Computed values

Task: estimate the r²SCAN+rVV10 result for one Au atom adsorbed on O-covered TiN(111) (1 ML O at the positions of the next N plane) (remark: an idealized termination).
Answer: minimum adatom–O distance at the TS of the lowest-barrier hop 2.37 angstrom, saddle-point height over the outermost atom of the clean surface, lowest-energy hopping path 2.01 angstrom, Bader charge at the saddle point for the most favorable hop 0.10 e and abs(μ_spin) on the adatom (Hirshfeld, easiest-hop saddle) 0.62 Bohr magnetons

Q: What does r²SCAN+rVV10 give for an isolated O atom adsorbed on the clean α-Al2O3(0001) surface?
A: The minimum adatom–O distance at the TS of the lowest-barrier hop is 1.52 angstrom, the saddle-point height over the outermost atom of the clean surface, lowest-energy hopping path is 1.28 angstrom, the Bader charge at the saddle point for the most favorable hop is -0.62 e and the abs(μ_spin) on the adatom (Hirshfeld, easiest-hop saddle) is 0.00 Bohr magnetons.